Simulation summary

| Compound | Space group | Method | Result |
|---|---|---|---|
| BaGa4Te7 | Pmn21 | r²SCAN+rVV10 shifted to the HSE06 gap | n (E ∥ a, λ = 589 nm) 3.66; n (E ∥ b, λ = 589 nm) 3.61; refractive index nc at 589 nm 3.37 |
| Sr2AgMoO6 | P21/c | r²SCAN shifted to the HSE06 gap | n(589 nm) at 26° from c 1.67; n (E ∥ b, λ = 589 nm) 1.93; index of refraction at 11° to the a-axis for a wavelength of 589 nm 1.88 |
| Cs2Al2O(AsO4)2 | P-1 | r²SCAN shifted to the HSE06 gap | index of refraction at 21° to the a-axis for a wavelength of 589 nm 1.60; n (λ = 589 nm, E at 42° to b) 1.61; n(589 nm) at 46° from c 1.63 |
| Cs4Ag2BiSb | Amm2 | r²SCAN+rVV10 shifted to the HSE06 gap | n (E ∥ a, λ = 589 nm) 4.05; n (E ∥ b, λ = 589 nm) 2.90; refractive index nc at 589 nm 4.34 |
| LaAtCl2 | P21/m | r²SCAN shifted to the HSE06 gap + spin-orbit coupling | n (E ∥ a, λ = 589 nm) 2.18; n (E ∥ b, λ = 589 nm) 2.30; n(589 nm, E ⊥ ab) 2.33 |
| Cs4SnSiSe6 | Cm | r²SCAN+rVV10 shifted to the HSE06 gap | n (E ∥ b, λ = 589 nm) 2.05; index of refraction at 18° to the a-axis for a wavelength of 589 nm 2.20; n(589 nm) at 51° from c 2.22 |
| Sr3Al2TiO8 | P-3m1 | r²SCAN shifted to the HSE06 gap | refractive index for 589 nm light polarised normal to the c axis 1.92; refractive index nc at 589 nm 1.96 |
| K2PdO3 | P63/mcm | r²SCAN shifted to the HSE06 gap | refractive index for 589 nm light polarised normal to the c axis 2.11; refractive index nc at 589 nm 2.54 |